- NbCo3B2 (space group P6/mmm): r²SCAN states at the Fermi level 0.44 per eV per atom
- Li4GaRh3O8 (space group R-3m): r²SCAN electrons per atom (filled shells, O 2p) 5.0, band centre from the valence band top (filled shells, O 2p) -4.39 eV
- Mg2Zn4Ga3 (space group P-1): r²SCAN mean Bader basin volume (Mg) 6.8 Å³, mean Bader basin volume (Zn) 18.0 Å³, mean Bader basin volume (Ga) 22.0 Å³
- CaNi3Ge2 (space group P6/mmm): r²SCAN states at the Fermi level 0.71 per eV per atom
- Ba3Ga2SnO8 (space group P-3m1): HSE computed band gap 3.94 eV
- Mg2Ag5Al5 (space group Pmmm): r²SCAN states at the Fermi level 0.29 per eV per atom
- NiRh2Te4 (space group C2/m): r²SCAN log moment slope with log volume 5.32, hydrostatic bulk modulus 75.0 GPa
- Sc2Rh5Sn (space group Pbam): r²SCAN electrons per atom (filled shells, Sn 5p) 2.8, band centre from the Fermi level (filled shells, Sn 5p) -3.63 eV